Calculated properties

rSCAN predicts that monoclinic TaLuO4 (space group C2/m, no. 12) (remark: doubtful) has a hole effective mass (harmonic mean over directions) of 6.555 mₑ. LDA gives a sheet of Sn2Ge2SSe3 (space group Pm) (1 layer) a hole effective mass (harmonic mean over directions) of 0.343 mₑ. optB86b-vdW predicts that monoclinic GaAlIn4N6 (space group Cm, no. 8) (remark: doubtful: the gap is so narrow that the bands may be inverted) has a hole effective mass (harmonic mean over directions) of 0.144 mₑ. PBEsol gives orthorhombic BaPb3HF7 (space group Amm2, no. 38) (remark: doubtful) a hole effective mass (harmonic mean over directions) of 4.729 mₑ. MS2 gives monoclinic TiSc2SiO7 (space group Cm, no. 8) (remark: doubtful) a hole effective mass (harmonic mean over directions) of 4.211 mₑ. LDA gives a sheet of CdCl2 (space group R-3m) (2 layers) (remark: doubtful) a hole effective mass (harmonic mean over directions) of 1.050 mₑ. PBE+D3(BJ) predicts that a 2D form of trigonal ordered Hf0.75Zr0.25SSe (space group P3m1, no. 156) (1 layer) has a hole effective mass (harmonic mean over directions) of 0.202 mₑ. PBE predicts that InAlS3 (space group Cm) has a hole effective mass (harmonic mean over directions) of 1.028 mₑ. r2SCAN predicts that orthorhombic SnZr2Sr2BaO9 (space group Cmmm, no. 65) (remark: doubtful) has a hole effective mass (harmonic mean over directions) of 1.225 mₑ. r2SCAN+D3(BJ) predicts that rhombohedral MgGeN2 (space group R3m, no. 160) (remark: doubtful) has a hole effective mass (harmonic mean over directions) of 0.580 mₑ. LDA predicts that orthorhombic ordered In0.6Ga0.4P (space group Imm2, no. 44) has a hole effective mass (harmonic mean over directions) of 0.153 mₑ. PW91 gives Zn4TeSSe2 (space group Pm) a hole effective mass (harmonic mean over directions) of 0.255 mₑ and an alloy formation enthalpy from the Pmc21 parent compounds Zn2SSe and Zn2TeSe of 23.60 meV/atom.